1. PbLiKCl6 (#146): r²SCAN+rVV10 mass that the first step gives off as Cl2 7.6 %